First-principles data

| Formula | Symmetry | Functional | Remark | Formation energy [eV atom⁻¹] |
|---|---|---|---|---|
| SnTa2Te5Se | Cm | optB88-vdW | - | -0.34 |
| Pt3AuSi6 | R-3m | GGA-PBEsol | - | -0.45 |
| TiPdAu | I4mm | r²SCAN | - | -0.64 |
| BaCa3S4 | P4/mmm | HSE | doubtful: it includes the strain energy of another functional's geometry | -2.22 |
| Cd2SnGeAs4 | Ama2 | GGA-PBEsol | - | -0.01 |
| FeGa2Al6 | P-62m | SCAN | doubtful: it includes the strain energy of another functional's geometry | -0.13 |
| Ti2WGe2 | P4/mbm | HSE | - | -0.54 |
| Ag2BrI | P4/mmm | HSE | - | -0.46 |